Simulation summary

1. Cs2NaLi3As2 (space group Pm): r2SCAN+rVV10 ⟨V_Bader⟩(Cs) 43.4 Å³, ⟨V_Bader⟩(Na) 10.6 Å³, ⟨V_Bader⟩(Li) 4.3 Å³, ⟨V_Bader⟩(As) 57.1 Å³
2. KHgNiCl6 (space group C2): r2SCAN+U+rVV10 shifted to the HSE06 gap computed absorption onset relative to the band gap 0.10 eV, E_onset (direct absorption, α = 10/μm) 0.75 eV, direct optical absorption coefficient α at λ = 589 nm 9.9 per μm, ideal PCE at 0.5 μm absorber thickness (direct transitions only) 16.3 %
3. Tl3NaCs2I6 (space group C2/m): r2SCAN+rVV10 computed smallest direct gap including spin–orbit coupling (SOC) 2.89 eV
4. NbNaKF6 (space group C2/c): HSE06 computed Eg (direct) 2.34 eV
5. AgRh3Y4 (space group P4/mmm): r²SCAN ⟨V_Bader⟩(Y) 15.2 Å³, ⟨V_Bader⟩(Rh) 26.2 Å³, ⟨V_Bader⟩(Ag) 28.0 Å³
6. KAmSiS4 (space group P21): r2SCAN+rVV10 shifted to the HSE06 gap principal refractive index at 589 nm (axis nearly normal to the ab plane) 2.22, refractive index nb at 589 nm 2.44, RI at 589 nm (vibration direction 3° from a) 2.61
7. Cu2AsO4 (space group I41/amd): r2SCAN+U local magnetic moment on Cu 0.38 μ_B, local magnetic moment on O 0.06 μ_B
8. ZnPt15Mn4 (space group P4/mmm): r²SCAN cell volume per atom 14.9 Å3/atom